DFT results

1. clean Al(111) surface, Cl atom (bonded to Al of the surface; one of 2 alike) of the adsorbed product of the step SiH2Cl* → SiH2* + Cl* (earlier: SiH2Cl2 dissociates at its bond to Cl), surface coverage 0.91 nm⁻²: r²SCAN ΔSCF on r²SCAN+rVV10 geometries (remark: not checked against measurements; the product may have lower forms) Cl 2p3/2 BE shift (after adding the work function of the surface without adsorbates, reference: Cl attached to Si in SiH2Cl2 vapor) -4.31 eV, Cl 2p3/2 BE shift, initial-state part (adsorbate-free surface WF added, reference: Cl bonded to Si in gas-phase SiH2Cl2) -1.46 eV, electronic relaxation part of the work-function-corrected chlorine 2p3/2 XPS shift vs. Cl attached to Si in SiH2Cl2 vapour (Φ of the adsorbate-free surface added) -2.85 eV
2. half-monolayer (2×1) phase of O in triply coordinated sites on Mo(110), Cl atom (in Cl4Ta; bonded to Ta, and to 2 Mo of the surface) of reacted TaCl5 (split into Cl4Ta (on Mo and O) and Cl (on Mo)), surface coverage 0.89 nm⁻²: r²SCAN ΔSCF on r²SCAN+rVV10 geometries (remark: not checked against measurements; other products may be lower) ΔEB(Cl 2p3/2) + Φ(adsorbate-free surface), relative to the average over 5 Cl bonded to Ta in gaseous TaCl5 -1.92 eV, initial-state part of the Cl 2p3/2 shift (relative to Cl bonded to Ta in gaseous TaCl5, a mean over 5 such atoms, after adding the adsorbate-free surface's work function) 0.49 eV, final-state (screening) part of the Cl 2p3/2 shift (relative to Cl bonded to Ta in gaseous TaCl5, a mean over 5 such atoms, after adding the adsorbate-free surface's work function) -2.41 eV
3. fluorinated ZnO(10-10) (wurtzite) with F at 11.9 per nm², Cl atom (bonded to Hf; Cl-Hf 2.33 Å) of intact adsorbed HfCl4, surface coverage 0.75 nm⁻²: r²SCAN ΔSCF on r²SCAN+rVV10 geometries (remark: not checked against measurements; the surface is metastable, as it has a lower form; at best metastable, as a reacted form is lower; a bond of the surface opens) Cl 2p3/2 BE shift (reference: Cl attached to Hf in HfCl4 vapor) -1.16 eV, initial-state contribution to the Cl 2p3/2 core-level shift relative to Cl bonded to Hf in gas-phase HfCl4 -0.05 eV, final-state effect on the Cl 2p3/2 core-electron binding energy shift from Cl bonded to Hf in gaseous HfCl4 -1.11 eV
4. C-type (bixbyite) In2O3(111) without adsorbates, Cl atom (bonded to 2 In of the surface) of reacted SiCl4 (split into Cl3Si (on O) and Cl (on In)), surface coverage 0.56 nm⁻²: PBEsol ΔSCF on r²SCAN+rVV10 geometries (remark: not checked against measurements; other products may be lower) Cl 2p3/2 BE shift (reference: Cl attached to Si in SiCl4 vapor) -3.31 eV
5. clean Ge(100)-p(2×2) surface with asymmetric dimers, Cl atom (bonded to Ti, and to Ge of the surface) of intact adsorbed TiCl4, surface coverage 0.78 nm⁻²: HSE06 ΔSCF on r²SCAN+rVV10 geometries (remark: not checked against measurements) Cl 2p3/2 BE shift (reference: Cl attached to Ti in TiCl4 vapor) -2.29 eV
6. clean Ta(110) surface, Cl atom (in BCl2; bonded to B) of the adsorbed product of the step BCl3 → BCl2* + Cl*, surface coverage 0.81 nm⁻²: PBEsol ΔSCF on r²SCAN+rVV10 geometries (remark: not checked against measurements; the product may have lower forms) Cl 2p3/2 BE shift (after adding the work function of the surface without adsorbates, reference: Cl attached to B in BCl3 vapor) -2.88 eV
7. bare C54-TiSi2(001), Cl atom (bonded to Ti of the surface; Cl-surface Ti 2.26 Å; one of 2 alike) of reacted GeCl4 (split into Ge (on Si) and 4 × Cl (on Ti)), coverage 0.64 per nm²: r²SCAN ΔSCF on r²SCAN+rVV10 geometries (remark: not checked against measurements; the thin slab distorts; the surface is metastable, as it has a lower form; other products may be lower) Cl 2p3/2 BE shift (after adding the work function of the surface without adsorbates, reference: Cl attached to Ge in GeCl4 vapor) -4.84 eV, Cl 2p3/2 BE shift, initial-state part (adsorbate-free surface WF added, reference: Cl bonded to Ge in gas-phase GeCl4) -2.20 eV, electronic relaxation part of the work-function-corrected chlorine 2p3/2 XPS shift vs. Cl attached to Ge in GeCl4 vapour (Φ of the adsorbate-free surface added) -2.64 eV
8. bare NiSi(010), in the setting Pnma, whose b is the shortest axis, Cl atom (bonded to Si of the surface; one of 2 alike) of intact adsorbed InCl3, coverage 0.89 per nm²: r²SCAN ΔSCF on r²SCAN+rVV10 geometries (remark: not checked against measurements; the thin slab distorts; the surface is metastable, as it has a lower form; partly dissociated, with a bond stretched by over 18%; at best metastable, as a reacted form is lower) Cl 2p3/2 BE shift (after adding the work function of the surface without adsorbates, reference: Cl attached to In in InCl3 vapor) -2.29 eV, Cl 2p3/2 BE shift, initial-state part (adsorbate-free surface WF added, reference: Cl bonded to In in gas-phase InCl3) 0.22 eV, electronic relaxation part of the work-function-corrected chlorine 2p3/2 XPS shift vs. Cl attached to In in InCl3 vapour (Φ of the adsorbate-free surface added) -2.51 eV
9. bare β-Ga2O3(010), Cl atom (in Cl3Ti; bonded to Ti) of the adsorbed product of the step TiCl4 → TiCl3* + Cl*, coverage 0.73 per nm²: HSE06 ΔSCF on r²SCAN+rVV10 geometries (remark: not checked against measurements; the surface is metastable, as it has a lower form; the product may have lower forms) Cl 2p3/2 BE shift (reference: Cl attached to Ti in TiCl4 vapor) -0.96 eV
10. ZrO2(-111) (monoclinic, clean surface), Cl atom (bonded to B) of intact adsorbed BCl3, surface coverage 0.75 nm⁻²: HSE06 ΔSCF on r²SCAN+rVV10 geometries (remark: not checked against measurements) Cl 2p3/2 BE shift (reference: Cl attached to B in BCl3 vapor) -2.81 eV
11. hydroxylated monoclinic HfO2 (-111) facet with 2.3 terminal OH and 2.3 μ-OH groups per nm², Cl atom (bonded to Ta; Cl-Ta 2.32 Å; one of 2 alike) of intact adsorbed TaCl5, surface coverage 0.76 nm⁻²: PBEsol ΔSCF on r²SCAN+rVV10 geometries (remark: not checked against measurements; a bond of the surface opens) core-level Cl 2p3/2 binding-energy shift relative to Cl bonded to Ta in gaseous TaCl5, a mean over 5 such atoms -1.93 eV
12. clean Pt(111) surface, Cl atom (bonded to 3 Pt of the surface) of adsorbed atomic Cl, surface coverage 0.94 nm⁻²: r²SCAN ΔSCF on r²SCAN+rVV10 geometries (remark: not checked against measurements) Cl 2p3/2 BE shift (after adding the work function of the surface without adsorbates, reference: Cl attached to H in HCl vapor) -3.12 eV, Cl 2p3/2 BE shift, initial-state part (adsorbate-free surface WF added, reference: Cl bonded to H in gas-phase HCl) 1.77 eV, electronic relaxation part of the work-function-corrected chlorine 2p3/2 XPS shift vs. Cl attached to H in HCl vapour (Φ of the adsorbate-free surface added) -4.89 eV
13. clean Si0.5Ge0.5(100)-p(2×2) with buckled dimers, Cl atom (bonded to Zr, and to Si of the surface; one of 2 alike) of intact adsorbed ZrCl4, surface coverage 0.82 nm⁻²: HSE06 ΔSCF on r²SCAN+rVV10 geometries (remark: not checked against measurements; one random arrangement of the alloy) Cl 2p3/2 BE shift (reference: Cl attached to Zr in ZrCl4 vapor) -1.43 eV